| Formula | Case | Functional | Remark | Result |
|---|---|---|---|---|
| SiO₂/Si(001) under 1.5% biaxial compressive strain | Si atom (bonded to 4 O at 1.61 to 1.62 Å; bonded to the added O; 3.4 Å into the amorphous SiO2 from the interface) at interstitial O (charge -1; spin moment 1 μB; 4.1 Å into the amorphous SiO2 from the interface) in a stack | PBEsol ΔSCF on HSE06 geometries | atoms' shifts narrowly missed their lab check; one small model of the interface; includes a wider rearrangement of the stack; atoms move off their sites; a lower structure may be missing; the frozen core made Si's shifts 12% too large in test molecules; not converged with the cell's size | initial-state part of the Si 2p shift (relative to the same atom without the defect) -0.30 eV |
| Si₄O₅N₂/Si(001) | Si atom (bonded to 1 H at 1.47 Å, 1 N at 1.71 Å and 2 Si at 2.33 to 2.35 Å; bonded to the added H; 1.2 Å into the Si from the interface) at interstitial H (charge 0; spin moment 1 μB; at the interface) in a stack | PBEsol ΔSCF on HSE06 geometries | atoms' shifts narrowly missed their lab check; one small model of the interface; atoms move off their sites; the frozen core made Si's shifts 12% too large in test molecules | initial-state part of the Si 2p shift (relative to the same atom without the defect) -0.90 eV; final-state (screening) part of the Si 2p shift (relative to the same atom without the defect) -0.01 eV |